Simulation summary

ScZrCu [Fmmm] by DFT-r2SCAN → bulk modulus K 93 GPa
Ti2VTe4 [C2/m] by r2SCAN+rVV10 → bulk modulus K 57 GPa
Ba5Mg4Ga [P4/mmm] by DFT-r2SCAN → bulk modulus K 18 GPa
SrYNi2Ge4 [Amm2] by DFT-r2SCAN → bulk modulus K 92 GPa